EuTl3 [Pm-3m] by EV93 => mean density of states in a window of roughly ±0.2 eV centred on EF 0.724 states/eV per atom, average vF 6.147 10⁵ m/s, spin polarization P close to the Fermi level 26.12 %, maximum spin magnetic moment on a single atom 6.579 μ_B
(11-20) HfN3NbTi surface [#156], d_slab = 9.3 Å by PBEsol => mean density of states in a window of roughly ±0.2 eV centred on EF 0.477 states/eV per atom
(11-20) vanadium(III) oxide surface [#148], d_slab = 9.5 Å by PBEsol => mean density of states in a window of roughly ±0.2 eV centred on EF 0.522 states/eV per atom, maximum spin magnetic moment on a single atom 1.424 μ_B
SrNiCuSi [P-6m2], (11-20) surface, 4.0 Å film by HISS (remark: doubtful) => mean density of states in a window of roughly ±0.2 eV centred on EF 0.683 states/eV per atom
La2BiTe [I41/amd] by r²SCAN+SOC => mean density of states in a window of roughly ±0.2 eV centred on EF 0.501 states/eV per atom
sodium titanium disulfide, (11-20)-cut slab, around 10 angstroms thick, outermost sodium swapped out for potassium by r²SCAN => mean density of states in a window of roughly ±0.2 eV centred on EF 0.369 states/eV per atom
Sr2Ag [I4/mcm], (101) surface, 15.8 Å film by PBEsol (remark: doubtful) => mean density of states in a window of roughly ±0.2 eV centred on EF 0.771 states/eV per atom
(110) CoGa2Ru surface [#225], d_slab = 6.2 Å by PBEsol => mean density of states in a window of roughly ±0.2 eV centred on EF 1.050 states/eV per atom, spin polarization P close to the Fermi level -38.27 %, maximum spin magnetic moment on a single atom 0.722 μ_B